Computed values

Compound & Space group & Case & Theory & Result \\
\hline
V3Zr2C2N3 & I4mm, #107 & on the lattice of Zr2Nb3C2N3 & PBE & nearest-neighbor distance averaged over all atoms 2.111 Å; average V-site bond length (6 nearest neighbors) 2.228 Å \\
Al5PAs4 & R3m, #160 & +1% biaxial strain in the (0001) plane, other dimensions held & PBEsol & nearest-neighbor distance averaged over all atoms 2.446 Å; shortest bond length from As to its first coordination sphere 2.467 Å; distance from arsenic to the furthest atom in its first coordination sphere 2.469 Å \\
AlV & P-6m2, #187 & +4.5% biaxial strain in the (0001) plane, other dimensions held & PBEsol & nearest-neighbor distance averaged over all atoms 2.739 Å; shortest bond length from Al to its first coordination sphere 2.739 Å; distance from aluminum to the furthest atom in its first coordination sphere 2.855 Å \\
Sn4Ni4AuAg & Pm, #6 & +2.4% uniaxial strain along [010], other dimensions held & LDA & nearest-neighbor distance averaged over all atoms 2.555 Å; shortest bond length from Ni to its first coordination sphere 2.479 Å; distance from nickel to the furthest atom in its first coordination sphere 2.822 Å \\